DFT results

At the ωB97M-V/C-PCM//B3LYP-D4 level, the oxidative attack of H2O2 on the Ge–Si bond of the GeH2(SiH3)–SiH3 cluster model of SiGe in water (stepwise oxidation mechanism, +1 explicit H2O, 1 M etchant) (remark: this method missed its lab check; ωB97M-V's barriers for Ge and SiGe are far above those from measured etch rates) shows an overall free-energy barrier ΔG‡ (25 °C, largest climb from the reactants or any earlier minimum) of 151.4 kJ mol⁻¹ and a decadic logarithm of the Eyring–Polanyi rate per bond in s⁻¹ at 25 °C with etchant at 1 mol dm⁻³ of -13.7.
According to ωB97M-V/C-PCM//B3LYP-D4, the aqueous oxidation of the Si-P bond of SiH2(OH)-PH2 (a cluster model of phosphorus-doped silicon) by ClO⁻ (1 M etchant, +3 explicit H2O, multi-step oxidation) (remark: this method missed its lab check; only the oxidant's O transfer was searched, and its Cl transfer may be much faster) has an overall free-energy barrier ΔG‡ (25 °C, largest climb from the reactants or any earlier minimum) of 41.9 kJ mol⁻¹ and a decadic logarithm of the Eyring–Polanyi rate per bond in s⁻¹ at 25 °C with etchant at 1 mol dm⁻³ of 5.4.
According to r2SCAN-D4/SMD//B3LYP-D4, Ga–O bond cleavage by HF in the gallium silicate cluster model Ga(OH)2(H2O)-OSi(OH)3 in aqueous solution (extra explicit waters: 3, etchant: 1 M, path: new group binds to the metal first) (remark: this method missed its lab check; the metal has fewer neighbors than in many solids, so may react far more easily than its film; the metal may hold too few waters; ωB97M-V's barriers on metals are below measured ones; forms with a further bridge, which can be much lower, were left out) has an overall free-energy barrier ΔG‡ (25 °C, largest climb from the reactants or any earlier minimum) of 30.8 kJ mol⁻¹ and a decadic logarithm of the Eyring–Polanyi rate per bond in s⁻¹ at 25 °C with etchant at 1 mol dm⁻³ of 7.4.
At the r2SCAN-D4/SMD//B3LYP-D4 level, the Si-C hydrolysis step in acidic wet etching of low-k OSG (modeled by the Si(OH)3-CH3 cluster) with aqueous H3O⁺ (no added explicit waters, c(etchant) = 1 mol dm⁻³, adduct-free direct pathway) (remark: this method missed its lab check; a structure keeps a stray imaginary mode; with so few waters the barrier may be far off) shows an overall free-energy barrier ΔG‡ (25 °C, largest climb from the reactants or any earlier minimum) of 118.5 kJ mol⁻¹ and a decadic logarithm of the Eyring–Polanyi rate per bond in s⁻¹ at 25 °C with etchant at 1 mol dm⁻³ of -8.0.